First-principles data

ZnFe2(PO4)2 (C2/c, No. 15) was studied in DFT-HSE06, where its theoretical band gap equals 3.26 eV.

Within DFT-r2SCAN, Pt2PdGa (Fmmm, No. 69) is found to have a quadrupole coupling size (Ga) of 16.5 MHz and a highest NQR line (Ga) of 8.53 MHz.

Within DFT-r2SCAN, Au4In (P21/c) is found to have a plasma frequency of 5.81 eV, a rms Fermi velocity of 10.0 ×10⁵ m/s, a resistivity times mean free path of 15.7 ×10⁻¹⁶ Ω m², a lowest plasma frequency of 5.07 eV, a highest plasma frequency of 6.53 eV and a resistivity times mean free path along best axis of 13.6 ×10⁻¹⁶ Ω m².

Within DFT-HSE06, Sr2LaCu3O6 (P4/mmm, No. 123) is found to have a sizes of the largest moments within atomic spheres (Cu) of 0.68 μB.

Cs4K3NaCl8 (R-3m, No. 166) was studied in r2SCAN+rVV10, where its energy above hull equals 49 meV/atom, its cohesive energy equals 3.34 eV/atom and its density equals 2.90 g/cm³.

Within DFT-r2SCAN, NiCu5Zn2 (Pbam, No. 55) is found to have an interband ε2 (3 eV) of 7.2 and an interband ε2 (5 eV) of 7.4.

Within DFT-r2SCAN, YPdSn (Pnma, No. 62) is found to have a shear modulus of 42.4 GPa, a Young's modulus of 112 GPa, a Poisson ratio of 0.31, a density of 7.88 g/cm³, a hydrostatic bulk modulus of 98.8 GPa and a universal anisotropy index of 0.29.

La3Mo2O10 (P1, No. 1) was studied in r2SCAN+U, where its effective density of valence states at 300 K equals 6.7e+20 per cm³, its distance to the next valence band of its spin equals 1.81 eV and its distance to the valence top of the other spin equals 1.89 eV.